We ran r2SCAN with HSE06 band edges on V(P) in zinc-blende GaP (remark: further charges may be stable) and found that its (+/0) CTL above the VBM is 1.19 eV, its (+/0) CTL below the CBM is 1.08 eV, its (0/-) CTL above the VBM is 1.36 eV, its (0/-) CTL below the CBM is 0.91 eV, its (-/2-) CTL above the VBM is 1.70 eV and its (-/2-) CTL below the CBM is 0.57 eV.

We ran PBE0 on W(In)–H(i) in bixbyite In2O3 (Ia-3, No. 206) and found that its (4+/3+) CTL above the VBM is 2.45 eV.